Relaxed structures from a DFT study of these cases:
- a 2-atom Pt cluster on bare RuO2(110)
- a single Pt adatom on bare RuO2(110)
- a 3-atom Pt cluster on bare RuO2(110)
- a 4-atom Pt cluster on bare RuO2(110)
- a 5-atom Pt cluster on bare RuO2(110)
- a 6-atom Pt cluster on bare RuO2(110)

They can include metastable forms and reference structures, such as a clean host or a free molecule. Learned potentials proposed many of the starting structures, and made any amorphous part.

A slab (O72PtRu36, net moment 2.5 μB), relaxed in PBEsol with the first 36 atoms held:
109
Lattice="11.253 0 0 -4.1649 10.4539 0 0 0 27.3" pbc="T T F"
O 0 0 2
O 8.684 1.742 2
O 6.114 3.484 2
O 3.544 5.227 2
O 0.975 6.969 2
O -1.595 8.711 2
O 2.367 0.725 3.229
Ru 4.342 0.871 3.229
Ru 9.968 0.871 3.229
O 6.316 1.017 3.229
O -0.202 2.467 3.229
Ru 1.772 2.613 3.229
Ru 7.399 2.613 3.229
O 3.747 2.759 3.229
O 8.481 4.21 3.229
Ru -0.797 4.356 3.229
Ru 4.829 4.356 3.229
O 1.177 4.502 3.229
O 5.912 5.952 3.229
Ru 2.259 6.098 3.229
Ru 7.886 6.098 3.229
O -1.393 6.244 3.229
O 3.342 7.694 3.229
Ru -0.31 7.84 3.229
Ru 5.316 7.84 3.229
O 7.291 7.986 3.229
O 0.772 9.437 3.229
Ru -2.88 9.582 3.229
Ru 2.747 9.582 3.229
O 4.721 9.728 3.229
O 0 0 4.457
O 8.684 1.742 4.457
O 6.114 3.484 4.457
O 3.544 5.227 4.457
O 0.975 6.969 4.457
O -1.595 8.711 4.457
O 4.335 0.861 5.11
O 1.76 2.603 5.108
O -0.805 4.345 5.11
O 7.881 6.083 5.108
O 5.31 7.83 5.11
O 2.737 9.568 5.112
Ru 3.049 1.738 6.31
Ru 0.48 3.475 6.318
Ru 9.165 5.217 6.318
Ru 6.601 6.96 6.31
Ru 4.016 8.711 6.322
Ru 1.468 10.439 6.322
O 1.964 0.125 6.39
O 6.712 1.596 6.359
Ru 8.677 1.732 6.404
O -0.609 1.868 6.384
O 4.138 3.341 6.355
Ru 6.107 3.473 6.394
O 8.075 3.61 6.385
O 1.566 5.08 6.362
Ru 3.534 5.218 6.4
O 5.503 5.355 6.388
O -0.999 6.82 6.363
Ru 0.968 6.959 6.394
O 2.936 7.1 6.388
O 7.686 8.565 6.354
Ru -1.599 8.699 6.4
O 0.37 8.839 6.386
O 5.113 10.31 6.361
Ru 7.081 10.443 6.394
O 4.345 0.882 7.51
O 1.767 2.614 7.539
O -0.804 4.346 7.538
O 7.889 6.093 7.539
O 5.326 7.847 7.51
O 2.768 9.613 7.564
O 8.655 1.7 8.328
O 6.091 3.433 8.315
O 3.515 5.158 8.324
O 0.945 6.925 8.316
O -1.648 8.659 8.324
O 7.049 10.414 8.315
Ru 4.311 0.84 9.364
Ru 1.742 2.593 9.408
Ru -0.823 4.318 9.398
Ru 7.879 6.062 9.408
O 3.363 7.648 9.399
Ru 5.299 7.8 9.364
O 0.722 9.439 9.399
O 2.355 0.729 9.508
O -0.214 2.454 9.543
O 8.474 4.194 9.543
O 5.92 5.941 9.508
Ru 2.702 9.516 9.523
Ru 9.942 0.816 9.62
O 6.258 0.939 9.61
Ru 7.357 2.569 9.62
O 3.705 2.703 9.578
Ru 4.822 4.316 9.611
O 1.125 4.465 9.607
Ru 2.25 6.08 9.588
O -1.407 6.182 9.607
Ru -0.323 7.825 9.588
O 7.254 7.926 9.577
Ru -2.914 9.562 9.611
O 4.671 9.645 9.611
O 3.542 5.217 10.648
O -1.603 8.705 10.648
O 8.649 1.691 10.671
O 6.109 3.483 10.726
O -4.164 10.448 10.726
O 1.111 7.171 10.878
Pt 2.071 8.586 11.757

A slab (O72PtRu36, net moment 5 μB), relaxed in PBEsol with the first 36 atoms held:
109
Lattice="11.253 0 0 -4.1649 10.4539 0 0 0 27.3" pbc="T T F"
O 0 0 2
O 8.684 1.742 2
O 6.114 3.484 2
O 3.544 5.227 2
O 0.975 6.969 2
O -1.595 8.711 2
O 2.367 0.725 3.229
Ru 4.342 0.871 3.229
Ru 9.968 0.871 3.229
O 6.316 1.017 3.229
O -0.202 2.467 3.229
Ru 1.772 2.613 3.229
Ru 7.399 2.613 3.229
O 3.747 2.759 3.229
O 8.481 4.21 3.229
Ru -0.797 4.356 3.229
Ru 4.829 4.356 3.229
O 1.177 4.502 3.229
O 5.912 5.952 3.229
Ru 2.259 6.098 3.229
Ru 7.886 6.098 3.229
O -1.393 6.244 3.229
O 3.342 7.694 3.229
Ru -0.31 7.84 3.229
Ru 5.316 7.84 3.229
O 7.291 7.986 3.229
O 0.772 9.437 3.229
Ru -2.88 9.582 3.229
Ru 2.747 9.582 3.229
O 4.721 9.728 3.229
O 0 0 4.457
O 8.684 1.742 4.457
O 6.114 3.484 4.457
O 3.544 5.227 4.457
O 0.975 6.969 4.457
O -1.595 8.711 4.457
O 4.335 0.864 5.109
O 1.761 2.604 5.108
O -0.806 4.343 5.109
O 7.881 6.084 5.108
O 5.312 7.831 5.109
O 2.736 9.566 5.111
Ru 3.049 1.738 6.31
Ru 0.48 3.474 6.316
Ru 9.164 5.216 6.316
Ru 6.6 6.96 6.31
Ru 4.016 8.712 6.32
Ru 1.468 10.439 6.32
O 1.965 0.124 6.391
O 6.712 1.597 6.365
Ru 8.677 1.733 6.406
O -0.608 1.867 6.388
O 4.137 3.342 6.358
Ru 6.105 3.474 6.398
O 8.074 3.61 6.388
O 1.567 5.08 6.361
Ru 3.533 5.219 6.403
O 5.502 5.356 6.391
O -0.999 6.82 6.362
Ru 0.968 6.959 6.391
O 2.937 7.1 6.382
O 7.688 8.564 6.359
Ru -1.598 8.698 6.403
O 0.37 8.84 6.383
O 5.114 10.31 6.364
Ru 7.082 10.442 6.398
O 4.345 0.883 7.509
O 1.766 2.614 7.538
O -0.803 4.346 7.535
O 7.888 6.092 7.538
O 5.326 7.848 7.508
O 2.769 9.616 7.562
O 8.659 1.705 8.325
O 6.087 3.438 8.319
O 3.512 5.158 8.324
O 0.945 6.926 8.309
O -1.647 8.655 8.324
O 7.055 10.411 8.319
Ru 4.314 0.845 9.363
Ru 1.743 2.597 9.41
Ru -0.821 4.32 9.395
Ru 7.882 6.064 9.41
O 3.367 7.654 9.406
Ru 5.302 7.805 9.363
O 0.726 9.445 9.405
O 2.357 0.734 9.516
O -0.214 2.456 9.542
O 8.475 4.195 9.543
O 5.924 5.946 9.515
Ru 2.705 9.521 9.525
Ru 9.943 0.82 9.622
O 6.261 0.945 9.611
Ru 7.361 2.57 9.622
O 3.706 2.706 9.58
Ru 4.817 4.326 9.611
O 1.124 4.468 9.606
Ru 2.239 6.094 9.592
O -1.404 6.182 9.605
Ru -0.306 7.82 9.592
O 7.257 7.928 9.582
Ru -2.903 9.561 9.611
O 4.674 9.65 9.61
O 3.53 5.221 10.642
O -1.595 8.697 10.642
O 8.648 1.69 10.68
O 6.107 3.488 10.718
O -4.159 10.448 10.718
O 1.117 7.179 10.914
Pt 2.087 8.61 11.759

A slab (O72PtRu36, net moment 9.3 μB), relaxed in r2SCAN+rVV10 with the first 36 atoms held:
109
Lattice="11.253 0 0 -4.1649 10.4539 0 0 0 27.3" pbc="T T F"
O 0 0 2
O 8.684 1.742 2
O 6.114 3.484 2
O 3.544 5.227 2
O 0.975 6.969 2
O -1.595 8.711 2
O 2.367 0.725 3.229
Ru 4.342 0.871 3.229
Ru 9.968 0.871 3.229
O 6.316 1.017 3.229
O -0.202 2.467 3.229
Ru 1.772 2.613 3.229
Ru 7.399 2.613 3.229
O 3.747 2.759 3.229
O 8.481 4.21 3.229
Ru -0.797 4.356 3.229
Ru 4.829 4.356 3.229
O 1.177 4.502 3.229
O 5.912 5.952 3.229
Ru 2.259 6.098 3.229
Ru 7.886 6.098 3.229
O -1.393 6.244 3.229
O 3.342 7.694 3.229
Ru -0.31 7.84 3.229
Ru 5.316 7.84 3.229
O 7.291 7.986 3.229
O 0.772 9.437 3.229
Ru -2.88 9.582 3.229
Ru 2.747 9.582 3.229
O 4.721 9.728 3.229
O 0 0 4.457
O 8.684 1.742 4.457
O 6.114 3.484 4.457
O 3.544 5.227 4.457
O 0.975 6.969 4.457
O -1.595 8.711 4.457
O 4.333 0.858 5.101
O 1.759 2.605 5.1
O -0.804 4.345 5.102
O 7.883 6.082 5.1
O 5.307 7.827 5.101
O 2.735 9.565 5.102
Ru 3.048 1.737 6.32
Ru 0.48 3.476 6.33
Ru 9.166 5.217 6.33
Ru 6.6 6.959 6.32
Ru 4.012 8.709 6.333
Ru 1.467 10.435 6.333
O 1.965 0.137 6.397
O 6.704 1.584 6.358
Ru 8.675 1.729 6.418
O -0.604 1.879 6.393
O 4.135 3.328 6.36
Ru 6.109 3.469 6.414
O 8.084 3.619 6.392
O 1.564 5.068 6.371
Ru 3.538 5.214 6.415
O 5.514 5.361 6.397
O -1.009 6.813 6.371
Ru 0.966 6.956 6.423
O 2.942 7.106 6.4
O 7.676 8.557 6.361
Ru -1.605 8.701 6.415
O 0.374 8.847 6.4
O 5.104 10.299 6.357
Ru 7.076 10.443 6.414
O 4.343 0.888 7.542
O 5.332 7.847 7.542
O 1.768 2.615 7.574
O -0.801 4.351 7.576
O 7.889 6.094 7.574
O 2.773 9.621 7.591
O 8.647 1.688 8.347
O 6.097 3.42 8.34
O 3.521 5.148 8.344
O 0.931 6.905 8.34
O -1.659 8.661 8.344
O 7.034 10.414 8.34
Ru 4.306 0.838 9.385
Ru 1.741 2.591 9.43
Ru -0.82 4.322 9.427
Ru 7.877 6.061 9.43
O 3.357 7.63 9.418
Ru 5.299 7.795 9.385
O 0.707 9.427 9.418
O 2.344 0.721 9.561
O -0.223 2.454 9.612
O 8.476 4.185 9.612
O 5.917 5.928 9.561
Ru 2.268 6.064 9.607
Ru -0.345 7.835 9.607
Ru 2.698 9.511 9.552
Ru 9.927 0.824 9.679
O 6.258 0.944 9.685
Ru 7.37 2.558 9.679
O 3.71 2.703 9.653
Ru 4.828 4.307 9.665
O 1.137 4.471 9.687
O -1.406 6.196 9.687
O 7.253 7.931 9.653
Ru -2.925 9.563 9.665
O 4.675 9.648 9.685
O 3.578 5.218 10.744
O -1.616 8.739 10.744
O 8.651 1.694 10.808
O 6.121 3.462 10.799
O 7.065 10.452 10.799
O 1.121 7.185 10.86
Pt 2.075 8.591 11.781

A slab (O72PtRu36, net moment 6.3 μB), relaxed in RPBE with the first 36 atoms held:
109
Lattice="11.253 0 0 -4.1649 10.4539 0 0 0 27.3" pbc="T T F"
O 0 0 2
O 8.684 1.742 2
O 6.114 3.484 2
O 3.544 5.227 2
O 0.975 6.969 2
O -1.595 8.711 2
O 2.367 0.725 3.229
Ru 4.342 0.871 3.229
Ru 9.968 0.871 3.229
O 6.316 1.017 3.229
O -0.202 2.467 3.229
Ru 1.772 2.613 3.229
Ru 7.399 2.613 3.229
O 3.747 2.759 3.229
O 8.481 4.21 3.229
Ru -0.797 4.356 3.229
Ru 4.829 4.356 3.229
O 1.177 4.502 3.229
O 5.912 5.952 3.229
Ru 2.259 6.098 3.229
Ru 7.886 6.098 3.229
O -1.393 6.244 3.229
O 3.342 7.694 3.229
Ru -0.31 7.84 3.229
Ru 5.316 7.84 3.229
O 7.291 7.986 3.229
O 0.772 9.437 3.229
Ru -2.88 9.582 3.229
Ru 2.747 9.582 3.229
O 4.721 9.728 3.229
O 0 0 4.457
O 8.684 1.742 4.457
O 6.114 3.484 4.457
O 3.544 5.227 4.457
O 0.975 6.969 4.457
O -1.595 8.711 4.457
O 4.335 0.862 5.148
O 1.76 2.6 5.146
O -0.808 4.341 5.147
O 7.878 6.082 5.146
O 5.311 7.831 5.148
O 2.737 9.568 5.149
O 6.708 1.594 6.43
Ru 3.049 1.738 6.386
O 4.133 3.34 6.426
Ru 0.48 3.473 6.392
O 1.563 5.075 6.42
Ru 9.163 5.216 6.392
O -1.003 6.815 6.42
Ru 6.6 6.96 6.386
O 7.687 8.56 6.426
Ru 4.014 8.714 6.4
O 5.112 10.306 6.43
Ru 1.471 10.439 6.4
O 1.968 0.126 6.465
Ru 8.677 1.732 6.484
O -0.605 1.87 6.46
Ru 6.104 3.474 6.476
O 8.075 3.614 6.46
Ru 3.53 5.22 6.481
O 5.503 5.359 6.465
Ru 0.967 6.958 6.454
O 2.94 7.104 6.451
Ru -1.596 8.696 6.481
O 0.373 8.845 6.451
Ru 7.083 10.441 6.476
O 4.348 0.884 7.63
O 5.326 7.851 7.631
O 1.767 2.619 7.664
O -0.802 4.349 7.659
O 7.894 6.095 7.664
O 2.769 9.615 7.685
O 8.653 1.698 8.448
O 6.081 3.437 8.443
O 3.497 5.164 8.446
O 0.942 6.921 8.409
O -1.636 8.645 8.446
O 7.056 10.405 8.443
Ru 4.316 0.844 9.513
Ru -0.822 4.319 9.546
Ru 5.301 7.806 9.513
Ru 1.74 2.598 9.566
Ru 7.884 6.063 9.566
O 3.359 7.658 9.574
O 0.733 9.439 9.573
O 2.358 0.729 9.671
O -0.217 2.453 9.713
O 8.474 4.19 9.713
O 5.918 5.945 9.671
Ru 2.704 9.519 9.71
Ru 9.941 0.822 9.802
O 6.262 0.949 9.8
Ru 7.364 2.569 9.802
O 3.705 2.709 9.762
Ru 4.807 4.335 9.781
O 1.118 4.474 9.804
Ru 2.216 6.114 9.768
O -1.397 6.178 9.803
Ru -0.279 7.806 9.767
O 7.26 7.929 9.762
Ru -2.891 9.554 9.781
O 4.679 9.653 9.8
O 3.518 5.236 10.847
O -1.577 8.691 10.847
O 8.655 1.7 10.918
O 6.103 3.495 10.918
O -4.151 10.448 10.918
O 1.113 7.173 11.195
Pt 2.105 8.637 12.036

A slab (O72Pt2Ru36, net moment 3.7 μB), relaxed in PBEsol with the first 36 atoms held:
110
Lattice="11.253 0 0 -4.1649 10.4539 0 0 0 27.3" pbc="T T F"
O 0 0 2
O 8.684 1.742 2
O 6.114 3.484 2
O 3.544 5.227 2
O 0.975 6.969 2
O -1.595 8.711 2
O 2.367 0.725 3.229
Ru 4.342 0.871 3.229
Ru 9.968 0.871 3.229
O 6.316 1.017 3.229
O -0.202 2.467 3.229
Ru 1.772 2.613 3.229
Ru 7.399 2.613 3.229
O 3.747 2.759 3.229
O 8.481 4.21 3.229
Ru -0.797 4.356 3.229
Ru 4.829 4.356 3.229
O 1.177 4.502 3.229
O 5.912 5.952 3.229
Ru 2.259 6.098 3.229
Ru 7.886 6.098 3.229
O -1.393 6.244 3.229
O 3.342 7.694 3.229
Ru -0.31 7.84 3.229
Ru 5.316 7.84 3.229
O 7.291 7.986 3.229
O 0.772 9.437 3.229
Ru -2.88 9.582 3.229
Ru 2.747 9.582 3.229
O 4.721 9.728 3.229
O 0 0 4.457
O 8.684 1.742 4.457
O 6.114 3.484 4.457
O 3.544 5.227 4.457
O 0.975 6.969 4.457
O -1.595 8.711 4.457
O 4.35 0.868 5.105
O 1.772 2.613 5.111
O -0.805 4.359 5.105
O 7.877 6.104 5.106
O 5.316 7.84 5.111
O 2.756 9.576 5.106
Ru 3.053 1.746 6.313
Ru 0.492 3.481 6.313
Ru 9.162 5.237 6.303
Ru 6.598 6.971 6.32
Ru 4.034 8.709 6.32
Ru 1.471 10.443 6.303
Ru 0.001 -0.001 6.398
O 1.968 0.141 6.369
O 6.716 1.606 6.373
Ru 8.686 1.739 6.402
O -0.599 1.88 6.37
O 4.144 3.346 6.37
Ru 6.111 3.487 6.402
O 8.082 3.62 6.373
O 1.577 5.086 6.369
Ru 3.543 5.227 6.398
O 5.512 5.366 6.374
O -0.993 6.837 6.377
Ru 0.978 6.965 6.405
O 2.944 7.106 6.372
O 7.689 8.574 6.372
Ru -1.598 8.715 6.405
O 0.373 8.843 6.377
O 5.121 10.315 6.374
O 4.347 0.852 7.486
O -0.803 4.374 7.486
O 7.878 6.105 7.544
O 5.316 7.84 7.546
O 2.755 9.576 7.544
O 1.772 2.613 7.567
O 8.663 1.726 8.325
O 6.134 3.501 8.325
O 3.541 5.239 8.32
O 0.984 6.98 8.334
O -1.604 8.7 8.333
O 7.092 10.441 8.32
Ru 4.358 0.859 9.333
Ru -0.813 4.368 9.333
O -0.229 2.51 9.373
O 3.773 2.717 9.372
Ru 7.863 6.115 9.419
Ru 5.316 7.84 9.404
Ru 2.769 9.565 9.419
O 2.422 0.729 9.489
O 6.309 0.977 9.537
Ru 1.772 2.613 9.516
O 8.488 4.25 9.537
O 1.122 4.497 9.489
O -1.428 6.223 9.546
O 0.807 9.457 9.546
Ru 9.997 0.882 9.601
Ru 7.399 2.613 9.605
Ru 4.8 4.345 9.601
O 5.901 5.978 9.603
Ru 2.256 6.063 9.626
O 3.37 7.691 9.605
Ru -0.31 7.84 9.61
O 7.263 7.989 9.605
Ru -2.876 9.617 9.626
O 4.731 9.703 9.603
O 8.695 1.748 10.663
O 6.102 3.478 10.663
O 0.973 6.965 10.67
O -1.593 8.715 10.67
O 0.151 0.204 10.914
O 3.394 5.022 10.914
Pt 0.842 1.851 11.772
Pt 2.703 3.374 11.771

A slab (O72Pt2Ru36, net moment 0.4 μB), relaxed in PBEsol with the first 36 atoms held:
110
Lattice="11.253 0 0 -4.1649 10.4539 0 0 0 27.3" pbc="T T F"
O 0 0 2
O 8.684 1.742 2
O 6.114 3.484 2
O 3.544 5.227 2
O 0.975 6.969 2
O -1.595 8.711 2
O 2.367 0.725 3.229
Ru 4.342 0.871 3.229
Ru 9.968 0.871 3.229
O 6.316 1.017 3.229
O -0.202 2.467 3.229
Ru 1.772 2.613 3.229
Ru 7.399 2.613 3.229
O 3.747 2.759 3.229
O 8.481 4.21 3.229
Ru -0.797 4.356 3.229
Ru 4.829 4.356 3.229
O 1.177 4.502 3.229
O 5.912 5.952 3.229
Ru 2.259 6.098 3.229
Ru 7.886 6.098 3.229
O -1.393 6.244 3.229
O 3.342 7.694 3.229
Ru -0.31 7.84 3.229
Ru 5.316 7.84 3.229
O 7.291 7.986 3.229
O 0.772 9.437 3.229
Ru -2.88 9.582 3.229
Ru 2.747 9.582 3.229
O 4.721 9.728 3.229
O 0 0 4.457
O 8.684 1.742 4.457
O 6.114 3.484 4.457
O 3.544 5.227 4.457
O 0.975 6.969 4.457
O -1.595 8.711 4.457
O 4.348 0.875 5.113
O 1.771 2.612 5.109
O -0.796 4.354 5.11
O 7.885 6.098 5.11
O 5.315 7.838 5.109
O 2.748 9.59 5.112
Ru 5.63 0.004 6.324
Ru 3.063 1.742 6.317
Ru 0.49 3.483 6.315
Ru -2.083 5.226 6.317
Ru 6.599 6.971 6.315
Ru 4.029 8.716 6.318
Ru 0.003 -0.001 6.401
O 1.971 0.137 6.374
O 6.717 1.607 6.374
Ru 8.688 1.742 6.395
O -0.597 1.877 6.369
O 4.146 3.348 6.371
Ru 6.112 3.488 6.395
O 8.082 3.621 6.376
O 1.577 5.089 6.367
Ru 3.543 5.229 6.401
O 5.51 5.366 6.369
O -0.994 6.832 6.371
Ru 0.975 6.967 6.397
O 2.943 7.108 6.374
O 7.688 8.575 6.367
Ru -1.597 8.711 6.397
O 0.372 8.846 6.378
O 5.121 10.317 6.372
O 4.33 0.861 7.543
O 1.777 2.606 7.536
O -0.799 4.351 7.531
O 7.883 6.095 7.531
O 5.308 7.841 7.536
O 2.742 9.567 7.544
O 8.707 1.744 8.313
O 6.107 3.507 8.313
O 3.536 5.217 8.321
O 0.973 6.934 8.315
O -1.627 8.696 8.315
O 7.084 10.442 8.321
O 6.32 1.024 9.418
Ru 1.769 2.591 9.403
Ru -0.792 4.342 9.398
Ru 7.871 6.098 9.398
Ru 5.298 7.829 9.403
O 0.749 9.402 9.414
Ru 4.313 0.829 9.453
O 8.504 4.243 9.53
O -1.421 6.202 9.545
Ru 2.719 9.539 9.454
O 2.386 0.721 9.588
Ru 9.955 0.849 9.62
O -0.187 2.474 9.554
O 3.718 2.71 9.588
Ru 7.434 2.665 9.568
Ru 4.814 4.335 9.62
O 1.156 4.454 9.554
O 5.912 5.968 9.555
Ru 2.245 6.076 9.62
O 3.331 7.71 9.587
Ru -0.326 7.816 9.588
O 7.254 7.949 9.554
Ru -2.894 9.561 9.62
O 4.687 9.683 9.587
O 8.685 1.741 10.689
O 6.113 3.485 10.69
O 3.531 5.207 10.699
O 0.952 6.952 10.684
O -1.601 8.685 10.683
O 7.074 10.434 10.699
Pt 6.044 0.603 11.41
Pt 5.683 0.046 13.618

A slab (O72Pt2Ru36, net moment 9.6 μB), relaxed in r2SCAN+rVV10 with the first 36 atoms held:
110
Lattice="11.253 0 0 -4.1649 10.4539 0 0 0 27.3" pbc="T T F"
O 0 0 2
O 8.684 1.742 2
O 6.114 3.484 2
O 3.544 5.227 2
O 0.975 6.969 2
O -1.595 8.711 2
O 2.367 0.725 3.229
Ru 4.342 0.871 3.229
Ru 9.968 0.871 3.229
O 6.316 1.017 3.229
O -0.202 2.467 3.229
Ru 1.772 2.613 3.229
Ru 7.399 2.613 3.229
O 3.747 2.759 3.229
O 8.481 4.21 3.229
Ru -0.797 4.356 3.229
Ru 4.829 4.356 3.229
O 1.177 4.502 3.229
O 5.912 5.952 3.229
Ru 2.259 6.098 3.229
Ru 7.886 6.098 3.229
O -1.393 6.244 3.229
O 3.342 7.694 3.229
Ru -0.31 7.84 3.229
Ru 5.316 7.84 3.229
O 7.291 7.986 3.229
O 0.772 9.437 3.229
Ru -2.88 9.582 3.229
Ru 2.747 9.582 3.229
O 4.721 9.728 3.229
O 0 0 4.457
O 8.684 1.742 4.457
O 6.114 3.484 4.457
O 3.544 5.227 4.457
O 0.975 6.969 4.457
O -1.595 8.711 4.457
O 4.347 0.869 5.098
O 1.772 2.613 5.103
O -0.802 4.358 5.098
O 7.876 6.104 5.098
O 5.316 7.84 5.103
O 2.757 9.576 5.098
Ru 3.049 1.748 6.329
Ru 0.496 3.478 6.329
Ru 9.163 5.236 6.312
Ru 6.598 6.972 6.332
Ru 4.035 8.709 6.332
Ru 1.47 10.444 6.312
Ru 0.002 0 6.427
O 1.973 0.149 6.38
O 6.709 1.596 6.375
Ru 8.684 1.74 6.415
O -0.593 1.888 6.382
O 4.137 3.338 6.381
Ru 6.113 3.486 6.415
O 8.088 3.631 6.375
O 1.572 5.077 6.38
Ru 3.543 5.227 6.427
O 5.518 5.374 6.384
O -1 6.827 6.38
Ru 0.976 6.966 6.42
O 2.949 7.116 6.382
O 7.684 8.565 6.382
Ru -1.596 8.714 6.42
O 0.38 8.853 6.38
O 5.114 10.306 6.385
O 4.348 0.851 7.52
O -0.803 4.376 7.52
O 1.772 2.613 7.591
O 7.878 6.104 7.581
O 5.316 7.84 7.585
O 2.755 9.576 7.581
O 8.665 1.723 8.34
O 6.133 3.504 8.34
O 3.542 5.247 8.353
O 0.986 6.979 8.352
O -1.606 8.702 8.352
O 7.091 10.433 8.353
Ru 4.36 0.858 9.362
O -0.237 2.511 9.399
O 3.781 2.716 9.398
Ru -0.816 4.369 9.362
Ru 7.868 6.112 9.436
Ru 5.316 7.84 9.436
Ru 2.765 9.569 9.436
O 2.428 0.722 9.525
O 1.117 4.505 9.525
Ru 9.97 0.897 9.618
O 6.316 0.988 9.612
Ru 1.772 2.613 9.551
O 8.482 4.239 9.612
Ru 4.828 4.33 9.618
O -1.417 6.23 9.624
O 0.796 9.45 9.624
Ru 7.399 2.613 9.677
O 5.902 5.969 9.675
Ru 2.229 6.08 9.653
O 3.361 7.69 9.681
Ru -0.31 7.84 9.678
O 7.272 7.991 9.681
Ru -2.849 9.601 9.652
O 4.731 9.712 9.675
O 8.689 1.775 10.774
O 6.108 3.452 10.774
O 0.95 6.956 10.781
O -1.57 8.725 10.781
O 0.139 0.188 10.897
O 3.406 5.038 10.898
Pt 0.83 1.848 11.775
Pt 2.717 3.377 11.774

A slab (O72Pt2Ru36, net moment 4.4 μB), relaxed in RPBE with the first 36 atoms held:
110
Lattice="11.253 0 0 -4.1649 10.4539 0 0 0 27.3" pbc="T T F"
O 0 0 2
O 8.684 1.742 2
O 6.114 3.484 2
O 3.544 5.227 2
O 0.975 6.969 2
O -1.595 8.711 2
O 2.367 0.725 3.229
Ru 4.342 0.871 3.229
Ru 9.968 0.871 3.229
O 6.316 1.017 3.229
O -0.202 2.467 3.229
Ru 1.772 2.613 3.229
Ru 7.399 2.613 3.229
O 3.747 2.759 3.229
O 8.481 4.21 3.229
Ru -0.797 4.356 3.229
Ru 4.829 4.356 3.229
O 1.177 4.502 3.229
O 5.912 5.952 3.229
Ru 2.259 6.098 3.229
Ru 7.886 6.098 3.229
O -1.393 6.244 3.229
O 3.342 7.694 3.229
Ru -0.31 7.84 3.229
Ru 5.316 7.84 3.229
O 7.291 7.986 3.229
O 0.772 9.437 3.229
Ru -2.88 9.582 3.229
Ru 2.747 9.582 3.229
O 4.721 9.728 3.229
O 0 0 4.457
O 8.684 1.742 4.457
O 6.114 3.484 4.457
O 3.544 5.227 4.457
O 0.975 6.969 4.457
O -1.595 8.711 4.457
O 4.347 0.869 5.145
O -0.802 4.357 5.145
O 7.879 6.103 5.144
O 5.316 7.84 5.147
O 2.754 9.578 5.144
O 1.772 2.613 5.151
O 1.972 0.143 6.438
O 6.715 1.604 6.445
Ru 3.047 1.749 6.398
O -0.596 1.883 6.44
O 4.141 3.343 6.439
Ru 0.497 3.477 6.398
O 8.083 3.623 6.445
O 1.573 5.083 6.438
Ru 9.163 5.236 6.381
O 5.515 5.369 6.438
Ru 6.599 6.97 6.394
O 2.945 7.112 6.437
O 7.687 8.569 6.437
Ru 4.033 8.71 6.394
O 5.118 10.311 6.438
Ru 1.47 10.444 6.381
Ru 8.687 1.738 6.478
Ru 6.11 3.488 6.477
Ru 3.542 5.228 6.462
O -0.995 6.835 6.451
Ru 0.979 6.965 6.485
Ru -1.599 8.715 6.485
O 0.374 8.846 6.451
Ru -4.163 10.452 6.462
O 4.345 0.854 7.609
O -0.801 4.372 7.609
O 1.772 2.613 7.704
O 7.876 6.106 7.669
O 5.316 7.84 7.668
O 2.757 9.574 7.669
O 8.671 1.723 8.443
O 6.127 3.504 8.443
O 3.543 5.243 8.422
O 7.09 10.437 8.422
O 0.99 6.976 8.457
O -1.61 8.704 8.457
Ru 4.355 0.86 9.484
Ru -0.811 4.367 9.484
O -0.221 2.505 9.561
O 3.766 2.722 9.56
Ru 7.861 6.117 9.576
Ru 5.316 7.84 9.552
Ru 2.771 9.563 9.576
O 2.417 0.731 9.68
O 6.31 0.98 9.703
Ru 1.772 2.613 9.728
O 8.488 4.246 9.703
O 1.127 4.495 9.68
O -1.425 6.226 9.715
O 0.804 9.454 9.715
Ru 10.018 0.867 9.769
Ru 7.399 2.613 9.765
Ru 4.779 4.36 9.769
Ru 2.277 6.048 9.809
O 5.895 5.98 9.785
O 3.376 7.686 9.793
Ru -0.31 7.84 9.774
O 7.256 7.994 9.793
Ru -2.897 9.633 9.809
O 4.738 9.7 9.785
O 8.703 1.738 10.853
O 6.094 3.488 10.853
O 0.986 6.96 10.869
O -1.606 8.72 10.869
O 0.13 0.18 11.188
O 3.416 5.047 11.189
Pt 0.824 1.851 12.07
Pt 2.721 3.375 12.069
